Computed values

hydrogen-passivated Si(100)-2×1 surface with one H bonded to each dimer Si atom, reaction Si-H* + SiH4 → Si-SiH3* + H2 (ligand exchange on a hydrogen-ended surface), 1.18 nm² surface cell / r2SCAN+rVV10 / H-H distance at the transition state (a bond that the reaction forms): 1.06 Å / Si-Si distance at the transition state (a bond that the reaction forms): 2.52 Å / Si-H distance at the transition state (a bond that the reaction breaks, shorter of two): 1.66 Å / Si-H distance at the transition state (a bond that the reaction breaks, longer of two): 1.83 Å / lower bound on the transition state's imaginary frequency: 1139 cm-1